[DFT (LDA)] CuNbPtRh in I4̄m2, (100) surface plane, 5.9 Å thick film: vacuum work function = 4.98 eV
[DFT-r2SCAN] AlTi₅Zn₄ in P4/mmm, (110) surface plane, 4.0 Å thick film: vacuum work function = 3.91 eV
[DFT-PBEsol] GeO₈Si₂Zn₂ in C2/m: bulk modulus = 171 GPa
[DFT-PBEsol] orthorhombic Ag₃Sn: mean density of states in a window of roughly ±0.2 eV centred on E_F = 0.257 states/eV per atom